DFT results

| formula | symmetry | case | theory | strain energy [meV/atom] | mean in-plane stress (negative in compression) [GPa] |
|---|---|---|---|---|---|
| vanadium trifluoride oxide | #30 | -1.5% (100) biaxial strain | PBE+D3(BJ) | 1.359 | -0.402 |